First-principles data

## LaCeH2Se2 (P-6m2)
r2SCAN shifted to the HSE06 gap results
refractive index at long wavelengths: 2.44
electronic permittivity: 5.93
refractive index at 589 nm: 2.54
birefringence at long wavelengths: 0.025
birefringence at 589 nm: 0.043
onset of direct absorption at 1 per μm: 2.79 eV

## ammonium squarate ((NH4)2C4O4) (C2/m)
r2SCAN+rVV10 shifted to the HSE06 gap results
refractive index at long wavelengths: 1.64
electronic permittivity: 2.69
refractive index at 589 nm: 1.67
birefringence at long wavelengths: 0.372
birefringence at 589 nm: 0.407
Abbe number: 34